First-principles data

optB88-vdW gives RbLiTeCl6 [P312] an electron effective mass of 1.76 electron masses.

r²SCAN gives a neutral missing Ti atom in hexagonal Hf3Ti2Pt3 [P63/mcm, No. 193] (32-atom simulation cell) a mean outward shift of the defect site's first shell of neighbours of -0.072 Å and a largest shift of a host atom of 0.317 Å.